First-principles data

Formula  Case  Method  Remark  Result
OH-terminated α-cristobalite SiO₂(101) bearing 4.9 single Si–OH groups per square nanometer  C atom (in C6H16O4V; bonded to H, O and 2 C; one of 2 alike) of the adsorbed product of the step O-VO(OiPr)2* + H2O → O-V(OH)2(OiPr)2* (earlier: VO(OiPr)3 binds at O-H and loses OiPr as iPrOH), coverage 0.61 per nm²  r2SCAN on r2SCAN+rVV10 geometries  the product may have lower forms  ground-state Bader charge of C 0.51 e; atoms-in-molecules (AIM) charge on C with the core vacancy present and its charge counted -0.58 e; Bader electron gain ΔN of the adsorbate in response to core ionization (overestimates the transferred charge) 0.14; initial-state C 1s CLS range over like atoms (max − min) 0.08 eV
Si(100)-(2×1), with one OH and one H on each dimer, and every OH on the same side of the row  C atom (in COS; bonded to O and S, and to Si of the surface) of reacted COS (inserted into a surface Si-Si bond), coverage 0.85 per nm²  r2SCAN on r2SCAN+rVV10 geometries  the surface is metastable, as it has a lower form; other products may be lower  ground-state Bader charge of C -0.35 e